First-principles data

## gas-phase dissociation WOCl4(NHMe2)⁺ (in loosely held pieces) → WCl4(NHMe2) + O⁺
ωB97M-V//ωB97X-D3(BJ) results
remark: not checked against measurements
dissociation energy at 0 K: 10.47 eV

## gas-phase dissociation Sb(vinyl)Cl2⁻ → SbCl2⁻ + C2H3
ωB97M-V//ωB97X-D3(BJ) results
remark: not checked against measurements; a ground state's spin is unsure
dissociation energy at 0 K: 2.67 eV

## gas-phase dissociation SiH(OEt)⁺ → SiH⁺ + OEt
ωB97M-V//ωB97X-D3(BJ) results
remark: not checked against measurements; a structure keeps a stray imaginary mode
dissociation energy at 0 K: 4.07 eV

## the gas-phase dissociation ZrH2F⁺ → ZrH2⁺ + F
ωB97M-V//ωB97X-D3(BJ) results
remark: not checked against measurements
dissociation energy at 0 K: 6.29 eV

## gas-phase dissociation InH3(py)⁻ → InH2(py)⁻ (as loosely held pieces) + H, py: pyridine
ωB97M-V//ωB97X-D3(BJ) results
remark: not checked against measurements
dissociation energy at 0 K: 2.71 eV

## gas-phase bond cleavage in BCl2I⁻ yielding BClI + Cl⁻
ωB97M-V//ωB97X-D3(BJ) results
remark: not checked against measurements
dissociation energy at 0 K: 2.25 eV

## the gas-phase dissociation AlCl(OiPr)⁺ (rearranged) → Al(OiPr)⁺ + Cl
ωB97M-V//ωB97X-D3(BJ) results
remark: not checked against measurements
dissociation energy at 0 K: 4.55 eV

## gas-phase dissociation Ge(OEt)4⁻ → Ge(OEt)3 + OEt⁻
ωB97M-V//ωB97X-D3(BJ) results
remark: not checked against measurements; the ion is at best metastable
dissociation energy at 0 K: 2.30 eV